{"compound": "Y3NiIn3Sn2 (10-10) surface", "space_group": "P-62m", "system": "13.0-Å-thick slab", "method": "r2SCAN", "surface energy [J/m²]": 0.78}